the study of adsorption in HSE06 (starting from r2SCAN's structures) gives the (110) surface of B2 TiRu (space group Pm-3m) a CO adsorption energy (HSE06) of -2.316 eV.